DFT results

Within MACE-MPA-0 (machine-learned potential), monoclinic ordered Cs0.4Li0.6I in C2/m, no. 12 is found to have a bulk modulus of 10 GPa.
Within MACE-MPA-0 (machine-learned potential), tetragonal Au4Sc in I4/m, no. 87 is found to have a bulk modulus of 131 GPa.